{"compound": "CuAl7", "space_group": "#225", "method": "vdW-DF3-opt1", "density of states within about 0.2 eV of the Fermi energy [states/eV per atom]": 0.312}
{"compound": "MoRu2Ni", "space_group": "P-6m2", "system": "at 6 GPa", "method": "GGA-PBEsol", "basal-plane resistivity scaling figure of merit (ρ0λ) [10⁻¹⁶ Ω m²]": 5.313, "(ρλ)_c [10⁻¹⁶ Ω m²]": 6.155}